First-principles data

free-standing (111) slab of monoclinic (P21/c) ZrO2 with 2 cation layers, without adsorbed species | one-shot HSE06 on r2SCAN+rVV10 orbitals and geometries (remark: not checked against measurements; the k-mesh can miss a band edge) | ionisation energy I (mean of top and bottom faces): 7.83 eV | electron affinity E_vac − EC (avg. of both sides): 2.25 eV | theoretical VBM–CBM gap (counting any surface states): 5.6 eV
a free-standing (101) film of 6 cation layers cut from polar orthorhombic (Pca21) HfO2, polar axis c, bare | HSE06 on r2SCAN+rVV10 geometries (remark: this method missed its lab check; it may have no barrier to the lower form; only metastable; the k-mesh can miss a band edge) | IP (bulk VBM, P⁺ surface): 6.34 eV | bulk-based ionization potential (IP) of the negative polar face: 8.54 eV
free-standing (011) slab of monoclinic (P21/c) Hf0.5Zr0.5O2 with 8 cation layers, alternating Hf and Zr planes, 5 H2O adsorbed per 38 Å² cell on each surface | one-shot HSE06 on r2SCAN+rVV10 orbitals and geometries (remark: this method missed its lab check; some molecules are loosely bound and turn easily; sensitive to the arrangement of H; the k-mesh can miss a band edge) | E_vac − E_VBM(bulk) averaged over both surfaces: 6.54 eV